According to PET-MAD-S 1.6 (machine-learned potential), Si-site Zn (Zn_{Si}) in Cu5Si (No. 8) (1 out of 6) has a substitution energy E_sub of -0.1 eV.

At the r2SCAN level, a neutral La-on-Al antisite (6-fold site) in LaY2Cu2Al7 (C2/m) (36-atom cell, from the pure elements) shows an E_form of 3.3 eV.

According to PBEsol, Ba substituting for La (site 2 of 2) in La2YScO6 (R3) (1 in 6) has a substitution energy E_sub of 4.0 eV.

At the r2SCAN level, the (11-20) surface of RhCo (P-3m1) (7.8 Å film) shows a density of electronic states g(E) within roughly 0.2 eV on either side of the Fermi level of 1.166 states/eV per atom, a spin polarization around the Fermi energy of -18.44 % and a highest spin moment of any atom of 2.154 μ_B.

According to HSE06, the (101) facet of La2Zr2O5Te2 (No. 139) (4.1 Å thin film) has an ionisation energy of 4.4 eV.

According to LDA, a neutral Se-on-Te antisite in HfTiSe2Te2 (P-3m1) (54-atom cell) has a density of electronic states g(E) within roughly 0.4 eV on either side of the Fermi level of 0.511 states/eV per atom.

According to r2SCAN, Co5Ga3 (No. 65) has a lattice parameter along the a axis of 5.684 Å, a cell parameter along the b axis of 8.082 Å and a lattice parameter c of 4.033 Å.

According to MEAM (force field), the (0001) surface of VPd3 (P63/mmc) (8.8 Å film) has a surface energy per unit area of 1.8 J m⁻².